First-principles data

crystal  space group  functional  bulk modulus [GPa]
KNaIn2Br4  No. 10  PET-OMAD-S (machine-learned potential)  18
BaCuSn2Ge  No. 107  hybrid DFT (HSE06)  55
In4PAsSb2  P-42m  DFT (PBEsol)  50
CsZnAs  No. 129  PET-OMAD-S (machine-learned potential)  26
LiPbSb  No. 129  PET-OMAD-S+D3(BJ) (machine-learned potential)  44
Cd3SbBr2Cl  No. 6  DFT (PBEsol)  14
Ca2LaTaO6  P21/c  DFT (PBEsol)  133
VMo2Mn  F-43m  MACE-MPA-0 (machine-learned potential)  241
KRb2Ag3Sb2  No. 166  PET-MAD-S 1.6 (machine-learned potential)  18
YZnGa  No. 186  HSE12  78
Ba2Au3Ga  No. 25  DFT (PBEsol)  51
Zr4RhCu  No. 65  hybrid DFT (HSE06)  130